{"formula": "LiInOTe", "sg": "Pmm2, #25", "xc": "LDA", "remark": "without LO-TO splitting", "highest-frequency Γ mode without LO–TO splitting [cm-1]": 453}